Mn3NiCu2Al6 (#10), under 3 GPa pressure
functional: PBE
N(E) within ~0.4 eV of EF: 0.457 states/eV per atom
degree of spin polarisation around EF: -18.69 %
largest on-site spin moment: 2.093 Bohr magnetons

YInGa2O6 (#146)
functional: PBEsol
remark: doubtful: it includes the strain energy of another functional's geometry
formation enthalpy: -2.2 eV per atom

GaAl2PAs2 (#44)
functional: PET-OMAD-S (machine-learned potential)
volume: 22 Å³/atom

AsTe (#225), -1% equibiaxial strain in (001)
functional: PBEsol
remark: without LO-TO splitting
highest phonon wavenumber at q = 0 (without LO–TO splitting): 160 1/cm

YAl4N5 (I4/mmm)
functional: LDA
computed E_gap: 0.6 eV

PtTaRu2 (Fm-3m), on the lattice of TiTaRu2
functional: AM05+SOC
N(E) within ~0.2 eV of EF: 1.358 states/eV per atom
mean carrier speed at the Fermi energy: 2.555 10⁵ m/s

Ga2TeS (#69), under 4 GPa pressure
functional: PBEsol
length of lattice vector a: 6.304 Å
cell parameter along the b axis: 10.31 Å
lattice parameter c: 10.51 Å
density: 5.820 g cm⁻³
mean nearest-neighbour distance: 2.577 Å
Ga-site bond distance averaged over the first neighbor shell: 3.104 Å

PbHg5S3Se3 (#8)
functional: LAK
computed smallest direct gap: 0.478 eV

SnPbSe2 (#123)
functional: PW91
formation enthalpy: -0.5 eV per atom

ZrO2 (#225), at the lattice parameters of CeO2
functional: SevenNet-0 (machine-learned potential)
minimum optical phonon frequency ω_min at the Γ point (imaginary modes negative): -201.5 1/cm

SnAl2 (#164)
functional: PET-MAD-S 1.6 (machine-learned potential)
remark: without LO-TO splitting
highest phonon wavenumber at q = 0 (without LO–TO splitting): 295 1/cm

Cd4ZnHgSe2Te4 (#156)
functional: PET-OMAD-S (machine-learned potential)
B0: 44 GPa